Simulation summary

| Crystal | Symmetry | System | Theory | Remark | Result |
|---|---|---|---|---|---|
| corundum (Al2O3) | - | molybdenum substituting for aluminum (Mo_Al), charge +2, spin 1/2, about C1 symmetry, nucleus: Al with 6 O at 1.84 to 1.96 Å, 3.32 Å from the atom with the most spin | HSE06 | - | ²⁷Al nuclear quadrupole coupling constant (NQCC) -1.73 MHz; η 0.17; Voronoi atomic spin population ρ 0.005 electrons; s-projected spin magnetization within the atom's PAW sphere 0.002 electrons; PAW-sphere p spin population of the atom 0.003 electrons; d-orbital spin population in the atom's PAW sphere 0.001 electrons |
| wurtzite AlN | P63mc | S on N's site next to Si on Al's site, charge +1, spin 1/2, about Cs symmetry, nucleus: Al with 4 N at 1.89 to 1.93 Å, 3.28 Å from the atom with the most spin | r2SCAN on HSE06 geometries | the sign means little, as η is near 1 | ²⁷Al nuclear quadrupole coupling constant (NQCC) -1.89 MHz |